Calculated properties

When Al1 As3 In2 (space group #20) is calculated with PET-OMAD-S (machine-learned potential) (remark: without LO-TO splitting), the ω_max(Γ) is 338 cm^-1.
When a substitutional vanadium impurity at the Al site in Ti2AlC MAX phase (1 of 8 replaced) is calculated with r2SCAN, the ΔE_sub is 1.7 eV.
We ran HSE12s on a substitutional Bi impurity at the Nb site in Hf2 Nb1 S3 Te3 (space group #156) (1 of 4 replaced) and found that its DOS within ~0.4 eV of EF is 0.248 states/eV per atom.
When the (11-20) surface of Hf1 Ir2 Sc2 (space group #164) (6.7 Å slab) is calculated with PET-OMAD-S (machine-learned potential), the surface energy per unit area is 1.8 J/m^2.
When the (100) surface of Rh2 Ta1 (space group #65) (7.8 Å slab) is calculated with PBEsol, the DOS within ~0.2 eV of EF is 0.857 states/eV per atom.
When Co substituting for Mg in MgAl2O4 (space group Cmcm) (1 in 6) is calculated with HSE06, the calculated widest DOS gap near the Fermi level EF is 5.074 eV, the calculated occupied-unoccupied gap is 5.074 eV, the M_tot per cell is 3 μB and the maximum site-projected spin moment is 2.686 μB.
We ran LDA on a neutral Br vacancy (site 4 of 6) in CsLi2YBr6 (space group P1) (30-atom cell, from the pure elements) (remark: doubtful: it includes the strain energy of another functional's geometry) and found that its formation energy is 4.8 eV.
When As1 C2 Sn1 Ta4 (space group #187) is calculated with PET-MAD-S 1.6 (machine-learned potential), the heat of formation is -0.6 eV atom⁻¹.
When the (101) surface of Au1 Ir2 Si2 (space group #139) (6.9 Å slab) is calculated with r2SCAN, the surface energy per unit area is 2.1 J/m^2.
We ran PBEsol on the (10-10) surface of Ca3 Ge2 In3 Ir1 (space group #189) (6.3 Å slab) and found that its work function φ is 3.6 eV.
We ran PBEsol on a substitutional N impurity at the C site (next to 3 Si and 1 Ta) in C4 Si1 Ta1 Ti2 (space group #156) (1 of 16 replaced) and found that its DOS within ~0.4 eV of EF is 0.253 states/eV per atom.
When the (100) surface of Ag1 Au2 Mn1 (space group #119) (6.0 Å slab) is calculated with LDA (remark: doubtful), the spin polarisation in the vicinity of the Fermi level is -34.69 %.
We ran HSE06 on Al1 Sb2 Ti5 (space group #140) and found that its calculated band gap Eg is 0.0 eV.
When the (11-20) surface of As2 Mg2 Y1 (space group #164) (10.7 Å slab) is calculated with HSE06, the work function φ is 3.3 eV.
We ran r2SCAN on a substitutional Si impurity at the Al site in Ag1 Al1 Se4 Sn1 (space group #74) (1 of 4 replaced) and found that its lattice parameter a is 7.659 Å, its b-axis lattice constant is 7.954 Å, its lattice parameter c is 11.08 Å, its doped-site bond distance d_avg, averaged over the 6 nearest neighbours is 2.531 Å and its ΔV_atom/V_atom is -0.051 %.
We ran v2-sregTM on the (100) surface of Ce1 Ru1 Si3 (space group #107) (10.4 Å slab) and found that its DOS within ~0.2 eV of EF is 1.095 states/eV per atom.